O_{Sb} in Ba4TiSb4 (space group P42/nmc) (at the defect's most favorable μ limit) was studied in r²SCAN+rVV10 with HSE06 band edges, where its formation energy with Fermi level in mid gap equals 2.22 eV.